Within PBEsol ΔSCF on HSE06 geometries, a Si atom (bonded to 3 O at 1.63 to 1.64 Å and 1 Si at 2.30 Å; 1.4 Å from the defect's centre; 3.8 Å into the amorphous SiO2 from the interface) at an O vacancy (charge 0; 3.5 Å into the amorphous SiO2 from the interface) in a stack of (001)-oriented monoclinic HfO2 on amorphous SiO2 (remark: atoms' shifts narrowly missed their lab check; one small model of the interface; the frozen core made Si's shifts 12% too large in test molecules) is found to have a Si 2p core-level shift (CLS) referenced to the same atom in the defect-free cell of -0.60 eV, a Si 2p core-level shift in the initial-state approximation, with respect to the same atom in the absence of the defect of -0.15 eV and a Si 2p chemical shift due to final-state effects, relative to the same atom in the defect-free system of -0.45 eV.
a trivalent silicon center (three Si-Si back bonds) plus added chlorine near the (001) Si/Al2O3 boundary (0.9 Å into the Si from interface 1, the upper (001) face of Si against Al2O3) was studied in HISS (remark: one site in one model; one charge is only metastable; a lower structure may be missing; the passivant also bonds to other atoms; the same calculation in HSE06 missed its lab check), where its (0/-1) charge transition level above the Si VBM equals 1.89 eV.